Calculated properties

## Mn1 O4 Sn2 in Fmmm
DFT (PBE) results
electronic DOS in a window of about ±0.4 eV centered on the Fermi energy: 0.108 states/eV per atom
maximum local spin moment: 2.629 Bohr magnetons

## 4H-barium ruthenium trioxide, -1.5% (0001) biaxial strain
DFT (PBEsol) results
remark: doubtful
electronic DOS in a window of about ±0.4 eV centered on the Fermi energy: 0.583 states/eV per atom